Calculations on Zn16TiSi7O32 (I-4) with r2SCANh yield an atomic volume of 11 Å3/atom.